Task: estimate the DFT-r2SCAN result for SrIn2NpF8 [Pmmm].
Answer: Np–F nearest-neighbor distance 2.22 angstrom, Sr–F nearest-neighbor distance 2.50 angstrom and In–F nearest-neighbor distance 2.59 angstrom

Q: What does DFT-r2SCAN give for β-mercury tetraborate?
A: The B–O nearest-neighbor distance is 1.42 angstrom and the Hg–O nearest-neighbor distance is 2.40 angstrom.

Q: What does r²SCAN+rVV10 give for orthorhombic technetium tetrabromide (TcBr4) [Pbca, orthorhombic]?
A: The Tc–Br nearest-neighbor distance is 2.40 angstrom.

Task: estimate the r²SCAN+U+rVV10 result for rhombohedral NiSnF6·6H2O [R-3, rhombohedral].
Answer: O–H nearest-neighbor distance 0.97 angstrom, H–F nearest-neighbor distance 1.75 angstrom, Sn–F nearest-neighbor distance 1.97 angstrom and Ni–O nearest-neighbor distance 2.04 angstrom

Q: What does r²SCAN+rVV10 give for monoclinic Sr2GeAs2 [P2_1/c, monoclinic]?
A: The Ge–As nearest-neighbor distance is 2.38 angstrom and the Sr–As nearest-neighbor distance is 3.10 angstrom.

Task: estimate the r²SCAN+rVV10 result for Ba4InTe5 [I4].
Answer: In–Te nearest-neighbor distance 2.96 angstrom and Ba–Te nearest-neighbor distance 3.45 angstrom

Task: estimate the DFT-r2SCAN result for BaPd5Bi3 [Cmcm].
Answer: Pd–Bi nearest-neighbor distance 2.69 angstrom, nearest-neighbour Pd–Pd distance 2.82 angstrom and Ba–Bi nearest-neighbor distance 3.65 angstrom

Task: estimate the DFT-r2SCAN result for hexagonal Mg2CuAl [P6_3/mmc, hexagonal].
Answer: Cu–Al nearest-neighbor distance 2.52 angstrom and Mg–Cu nearest-neighbor distance 2.79 angstrom

Task: estimate the r²SCAN+rVV10 result for tetragonal Sr2BiAs2 [P4/mbm, tetragonal].
Answer: Sr–As nearest-neighbor distance 3.07 angstrom and Bi–As nearest-neighbor distance 3.08 angstrom

Task: estimate the DFT-r2SCAN result for Na4HgF7 [Cm].
Answer: Hg–F nearest-neighbor distance 2.07 angstrom and Na–F nearest-neighbor distance 2.12 angstrom

Task: estimate the DFT-r2SCAN result for SrPtAl4 [Cmcm].
Answer: Pt–Al nearest-neighbor distance 2.44 angstrom, nearest-neighbour Al–Al distance 2.68 angstrom and Sr–Al nearest-neighbor distance 3.12 angstrom

Task: estimate the r²SCAN+U result for monoclinic AgCuInF6 [C2/c, monoclinic].
Answer: Cu–F nearest-neighbor distance 1.91 angstrom, In–F nearest-neighbor distance 2.07 angstrom and Ag–F nearest-neighbor distance 2.42 angstrom

Task: estimate the r²SCAN+rVV10 result for K2SBr6 [Fm-3m].
Answer: S–Br nearest-neighbor distance 2.49 angstrom and K–Br nearest-neighbor distance 3.60 angstrom

Q: What does r²SCAN+rVV10 give for trigonal Ca2TeBr2 [P-3m1, trigonal]?
A: The Ca–Br nearest-neighbor distance is 2.92 angstrom and the Ca–Te nearest-neighbor distance is 3.15 angstrom.

Q: What does DFT-r2SCAN give for hexagonal Sr5In3 [P6_3/mcm, hexagonal]?
A: The Sr–In nearest-neighbor distance is 3.46 angstrom and the nearest-neighbour Sr–Sr distance is 3.51 angstrom.

Task: estimate the DFT-r2SCAN result for monoclinic Ni5Rh2Pt2 [C2/m, monoclinic].
Answer: Ni–Rh nearest-neighbor distance 2.50 angstrom, nearest-neighbour Ni–Ni distance 2.52 angstrom and Ni–Pt nearest-neighbor distance 2.53 angstrom

Q: What does r²SCAN+rVV10 give for monoclinic PNH2F2 [P2_1/c, monoclinic]?
A: The N–H nearest-neighbor distance is 1.01 angstrom and the P–F nearest-neighbor distance is 1.60 angstrom.

Q: What does DFT-r2SCAN give for tetragonal CaIr4Ga6 [I-42m, tetragonal]?
A: The Ir–Ga nearest-neighbor distance is 2.39 angstrom and the Ca–Ir nearest-neighbor distance is 3.09 angstrom.

Task: estimate the DFT-r2SCAN result for cubic Tl4SrU3O12 [Im-3m, cubic].
Answer: U–O nearest-neighbor distance 1.93 angstrom, Sr–O nearest-neighbor distance 2.45 angstrom and Tl–O nearest-neighbor distance 3.10 angstrom

Q: What does r²SCAN+U give for trigonal HgInUBr6 [P-31c, trigonal]?
A: The U–Br nearest-neighbor distance is 2.71 angstrom, the In–Br nearest-neighbor distance is 3.24 angstrom and the Hg–Br nearest-neighbor distance is 3.55 angstrom.

Q: What does DFT-r2SCAN give for orthorhombic PdSiS [Pca2_1, orthorhombic]?
A: The Si–S nearest-neighbor distance is 2.18 angstrom and the Pd–Si nearest-neighbor distance is 2.38 angstrom.

Q: What does r²SCAN+rVV10 give for triclinic C15H11IO2S [P-1, triclinic]?
A: The C–H nearest-neighbor distance is 1.08 angstrom, the C–O nearest-neighbor distance is 1.37 angstrom, the nearest-neighbour C–C distance is 1.38 angstrom, the O–S nearest-neighbor distance is 1.50 angstrom and the C–I nearest-neighbor distance is 2.10 angstrom.

Q: What does DFT-r2SCAN give for monoclinic Rh4Ge3P [Pm, monoclinic]?
A: The Rh–P nearest-neighbor distance is 2.34 angstrom and the Rh–Ge nearest-neighbor distance is 2.43 angstrom.

Task: estimate the r²SCAN+U result for ZnMn3Nb2O9 [P3c1].
Answer: Nb–O nearest-neighbor distance 1.89 angstrom, Zn–O nearest-neighbor distance 1.98 angstrom and Mn–O nearest-neighbor distance 2.09 angstrom

Q: What does DFT-r2SCAN give for orthorhombic SrRhGe2 [Cmcm, orthorhombic]?
A: The Rh–Ge nearest-neighbor distance is 2.44 angstrom and the Sr–Ge nearest-neighbor distance is 3.27 angstrom.

Task: estimate the DFT-r2SCAN result for orthorhombic Zr2Ni2Cu [Immm, orthorhombic].
Answer: nearest-neighbour Ni–Ni distance 2.37 angstrom, Ni–Cu nearest-neighbor distance 2.43 angstrom and Zr–Ni nearest-neighbor distance 2.62 angstrom

Q: What does r²SCAN+rVV10 give for RaBrF [P4/nmm]?
A: The Ra–F nearest-neighbor distance is 2.73 angstrom and the Ra–Br nearest-neighbor distance is 3.46 angstrom.

Q: What does DFT-r2SCAN give for tetragonal MoRh3Al2 [P4/mmm, tetragonal]?
A: The Rh–Al nearest-neighbor distance is 2.55 angstrom and the Mo–Rh nearest-neighbor distance is 2.76 angstrom.

Task: estimate the DFT-r2SCAN result for cubic VRuIrGa [F-43m, cubic].
Answer: Ru–Ga nearest-neighbor distance 2.60 angstrom, V–Ir nearest-neighbor distance 2.60 angstrom and V–Ru nearest-neighbor distance 2.60 angstrom

Task: estimate the DFT-r2SCAN result for tetragonal Mg2Cu5Zn [P4/mmm, tetragonal].
Answer: nearest-neighbour Cu–Cu distance 2.57 angstrom, Mg–Cu nearest-neighbor distance 2.57 angstrom and Cu–Zn nearest-neighbor distance 2.60 angstrom

Task: estimate the DFT-r2SCAN result for Ti3Rh12Sn [P4/mmm].
Answer: Ti–Rh nearest-neighbor distance 2.65 angstrom, nearest-neighbour Rh–Rh distance 2.69 angstrom and Rh–Sn nearest-neighbor distance 2.72 angstrom

Q: What does DFT-r2SCAN give for YAgSi2 [Cmcm]?
A: The nearest-neighbour Si–Si distance is 2.28 angstrom, the Ag–Si nearest-neighbor distance is 2.55 angstrom and the Y–Si nearest-neighbor distance is 3.02 angstrom.